First-principles data

| compound | space group | case | theory | remark | result |
|---|---|---|---|---|---|
| clean Ru(0001) | - | N atom (bonded to 2 H and C, and to Ru of the surface) of intact adsorbed BuNH2, adsorbed at an areal density of 0.99/nm² | PBEsol ΔSCF on r2SCAN+rVV10 geometries | its lab check passed, but had no case like this | N 1s binding energy (referenced to the Fermi level, calibrated to one measured line) 399.71 eV |
| (111)/(010) interphase boundary between fcc copper and MnP-structure NiSi | - | stacking from bottom to top, 16:3 coincidence cell, strain ≤ 2.4%, close-packed rows rotated by 9° from one crystal to the next | RPBE | the same calculation in r2SCAN missed its lab check; an idealized interface | Wad (NiSi on Cu) 2.00 J/m^2 |
| dissociation of adsorbed CH3CH2CH2N(CH3)CH3 into CH3CHCH2N(CH3)CH3* and H* on Al-terminated θ-CuAl2(001) | - | - | rev-vdW-DF2 | not checked against measurements | reaction energy E_rxn, non-interacting separate adsorbates 0.01 eV |
| Ni(dmap)2 adsorbed on Ni-terminated δ-Ni2Si(100) (axes b < a < c) | - | dmap: 1-dimethylamino-2-propoxide | rev-vdW-DF2 | - | shortest bond between an Ni atom of the adsorbate and an Ni atom of the surface 2.73 Å; closest O(ads)–Ni(surf) contact 1.95 Å; C–C bond length in the adsorbate 1.52 Å; maximum Ni–O bond distance in the adsorbate 1.87 Å; C–O bond distance in the adsorbate 1.44 Å; Ni–N bond distance in the adsorbate 2.09 Å |
| methylated amorphous SiO2 with 2.8 Si-CH3/nm² and 1.4 OH/nm² (model of SiOCH) | - | reaction EtOH → OEt* + H* (by O-H scission, opening one of the surface's Si-O bonds; EtOH = ethanol), 1.45 nm² supercell, gas pressure 10 Pa | transition-state theory on rev-vdW-DF2//r2SCAN+rVV10 | this method missed its lab check on sticking probabilities; one patch of a glass that a learned potential made; the slab may have a lower form | Arrhenius activation energy referenced to the adsorbed state at 250 °C 0.86 eV; log10 k_fwd (k_fwd in s⁻¹, adsorbed reactant) at 250 °C 3.4; log10 of the reverse rate constant in s⁻¹ at 250 °C 5.1; log10 of the forward rate per site in s⁻¹ at 250 °C, ignoring the reverse reaction -2.7 |
| alpha-Al2O3 | R-3c | interstitial H, net spin 1 μB at charge 0 and 0 μB at charge -1 | r2SCAN + one-dimensional multiphonon theory with HSE06 coupling | one charge is never the lowest (negative U); such values missed their lab check badly, and real capture can be far faster | σn(T = 300 K) for direct multiphonon capture of an electron at a defect of charge 0 2.5e-14 cm² |
| clean Mo(110) | - | reaction [C6H5N]H* + GaCl3 → [C6H5N]GaCl2* + HCl at a full inhibitor layer of aniline (bound by aniline → C6H6N* + ½ H2; 2.6 per nm²), 1.54 nm² supercell, gas pressure 10 Pa | transition-state theory on optB88-vdW//r2SCAN+rVV10 | not checked against measurements; from a constrained structure, not a true saddle; the true top may be higher; with estimated vibrations | Arrhenius activation energy referenced to the adsorbed state at 250 °C 1.99 eV; log10 k_fwd (k_fwd in s⁻¹, adsorbed reactant) at 250 °C -6.1; log10 of the reactive sticking coefficient at 250 °C -10.2 |
| the reaction MoO(NH3)Cl3* → MoO(HCl)(NH2)Cl2* on Mo/N-terminated β-Mo2N(001) | - | - | RPBE//rev-vdW-DF2 | this method puts whole depositions too far uphill | reaction energy E_rxn, non-interacting separate adsorbates 1.06 eV |